- elementary step BH₃* + Cl* → BH₂* + HCl* on Ru(0001): r²SCAN+rVV10//rev-vdW-DF2 (remark: the same calculation in rev-vdW-DF2 missed its lab check; no saddle, and the path may rise further) activation energy along the proposed path, from separately adsorbed reactants 2.35 eV
- step in which adsorbed ScBr₂ and adsorbed H react to give adsorbed ScBr and adsorbed HBr on Al/Sc-terminated Al₃Sc(111): optB88-vdW//rev-vdW-DF2 (remark: the same calculation in rev-vdW-DF2 missed its lab check; no saddle was found on the path) activation energy along the proposed path, from separately adsorbed reactants 2.93 eV
- Ir(111) surface reaction H* + AlCl* → HCl* + Al*: optB88-vdW//rev-vdW-DF2 (remark: the same calculation in rev-vdW-DF2 missed its lab check; no saddle was found on the path; the top lies below the separated reactants or products) activation energy along the proposed path, from separately adsorbed reactants 2.18 eV
- reaction Me-amd* + HI* → HMe-amd* + I* on Cu(111), HMe-amd: N,N'-dimethylacetamidine, Me-amd: N,N'-dimethylacetamidinate: rev-vdW-DF2 (remark: this method missed its lab check; probably too high; no saddle, as the path falls straight to the products; the top lies below the separated reactants or products) activation energy along the proposed path, from separately adsorbed reactants -0.10 eV
- the reaction Al(CH3CH(CH2)CH3)2* + Co(tmeda)Cl2* → Al(CH3CH(CH2)CH3)2Cl* + Co(tmeda)Cl* on Al/Co-terminated CoAl(110), tmeda: tetramethylethylenediamine: RPBE//rev-vdW-DF2 (remark: may include the slab's own magnetism; close to its periodic image, so may depend on the cell's size; no saddle, as the path falls straight to the products; the top lies below the separated reactants or products) activation energy along the proposed path, from separately adsorbed reactants -0.03 eV
- reaction N(CH3)2* + HI* → HN(CH3)2* + I* on Mo(110): RPBE//rev-vdW-DF2 (remark: probably too high; no saddle, as the path falls straight to the products) activation energy along the proposed path, from separately adsorbed reactants 0.78 eV
- Langmuir–Hinshelwood reaction between N₂H₄* and Cl* giving NH₂NH* and HCl* on Mo/N-terminated beta-Mo₂N(001): optB88-vdW//rev-vdW-DF2 (remark: the same calculation in rev-vdW-DF2 missed its lab check; a lower minimum lies just before the saddle; no saddle, and the path may rise further) activation energy along the proposed path, from separately adsorbed reactants 1.50 eV
- the reaction HCl* + O* → OH* + Cl* on Rh(111): r²SCAN+rVV10//rev-vdW-DF2 (remark: the same calculation in rev-vdW-DF2 missed its lab check; no saddle, as the path falls straight to the products; the slab's lower magnetic state isn't used; the top lies below the separated reactants or products) activation energy along the proposed path, from separately adsorbed reactants -0.07 eV
- the reaction AlH3Cl* + RuCl3* → RuHCl3* + AlH2Cl* on Al-terminated RuAl(100): RPBE//rev-vdW-DF2 (remark: a bond is so stretched that an adsorbate may be little more than its pieces; the barrier may be far too high, as the path may not begin at the reactant's lowest pose; no saddle was found on the path) activation energy along the proposed path, from separately adsorbed reactants 0.94 eV
- the reaction Al(C2H5)2* + RhCl3* → Al(C2H5)2Cl* + RhCl2* on Al/Rh-terminated RhAl(110): rev-vdW-DF2 (remark: this method missed its lab check; no saddle, as the path falls straight to the products; the top lies below the separated reactants or products) activation energy along the proposed path, from separately adsorbed reactants -0.15 eV